Calculated properties

r²SCAN gives SrMg5Se6 (C2/m) an average electron effective mass of 0.39 m_0.
MS1 predicts that Cs2MgBr4 (No. 139) has an average electron effective mass of 0.41 m_0.
r²SCAN gives Y2VAsO8 (No. 82) (remark: doubtful) an average electron effective mass of 4.04 m_0.
LDA predicts that a sheet of Ga4TeSeS2 has an average electron effective mass of 0.20 m_0.
AK13 predicts that Nb2VO6 (No. 12) (remark: doubtful) has an average electron effective mass of 1.29 m_0.
LDA predicts that K5RbBr6 (No. 8) has an average electron effective mass of 0.35 m_0.
PBEsol gives BaSrMgH6 (No. 156) an average electron effective mass of 0.40 m_0.
MS0 predicts that Li3Ba2TaN4 (C2/c) has an average electron effective mass of 0.95 m_0.
rVV10 predicts that a two-dimensional (2D) nanosheet of Mg2NiBr6 (No. 12) (layer count 1) has an average electron effective mass of 2.38 m_0.
r²SCAN gives ordered Sr0.5Ca1.5Al2O5 (No. 1) an average electron effective mass of 0.48 m_0.
LDA+SOC predicts that a two-dimensional (2D) nanosheet of YSiTe3 (No. 162) (3-layer stack) has an average electron effective mass of 0.35 m_0.
r2SCAN+D3(BJ)-ATM predicts that MgSc2SnO6 (P-3m1) has an average electron effective mass of 0.59 m_0.
r2SCAN+D3(BJ) predicts that a sheet of BiSbS2I2 (Pmn21) (1 layer) has an average electron effective mass of 0.31 m_0.
r²SCAN predicts that Al2Si2O7 (No. 14) has an average electron effective mass of 0.43 m_0.
PBEsol gives Cs3SbTe3 (R3m) an average electron effective mass of 0.43 m_0.
PBEsol predicts that BiScO3 (No. 161) has an average electron effective mass of 0.73 m_0.
r²SCAN predicts that ordered Sc0.25In0.5Al0.25N (No. 82) has an average electron effective mass of 0.32 m_0.
HSE06 gives ScSbO3 (No. 160) an average electron effective mass of 0.58 m_0.
MS1 gives BaPb4Te2S3 (No. 44) an average electron effective mass of 0.22 m_0.
PBEsol predicts that ordered Ag2Si0.75Ge0.25S3 (No. 1) has an average electron effective mass of 0.22 m_0.
BEEF-vdW gives SrMg3C8 (No. 8) an average electron effective mass of 0.55 m_0.
PBEsol gives YAgSe2 (No. 10) an average electron effective mass of 0.42 m_0.
r2SCAN+rVV10 predicts that a two-dimensional (2D) nanosheet of CrPS3Te (No. 12) (layer count 1) has an average electron effective mass of 0.41 m_0.
PBEsol+SOC predicts that ordered Cs0.5Li0.5I (No. 129) has an average electron effective mass of 0.43 m_0.
PBEsol+D3(BJ) predicts that ordered SrTe0.25S0.75 (No. 221) has an average electron effective mass of 0.36 m_0.
HLE16 gives ordered Cu2ZnSi0.5Ge0.5S4 (No. 38) an average electron effective mass of 0.43 m_0.
r2SCAN+D4 gives Rb2TeO2F4 (No. 87) an average electron effective mass of 0.87 m_0.
HSE06 predicts that Hg2Zn2SeTe3 (P3m1) has an average electron effective mass of 0.05 m_0.
LDA predicts that ordered PbS0.2Te0.8 (No. 166) (remark: doubtful) has an average electron effective mass of 0.12 m_0.
HSE03 gives Cu2CdGeS3Se (Cm) an average electron effective mass of 0.15 m_0.
LDA predicts that Na2TlPO4 (No. 121) has an average electron effective mass of 0.66 m_0.
r²SCAN gives KFeCl4 (No. 14) (remark: doubtful) an average electron effective mass of 7.40 m_0.